DFT results

| crystal | space group | theory | calculated electronic band gap [eV] |
|---|---|---|---|
| AgMn3Sn2S8 | R3m | HSE | 0.00 |
| titanium platinum silicide TiPtSi | F-43m, cubic | HSE | 1.67 |
| lithium gadolinium osmium oxide LiGd2OsO6 | P2_1/c, monoclinic | HSE | 2.61 |
| SrNiGe2Si | I4mm, tetragonal | HSE | 0.00 |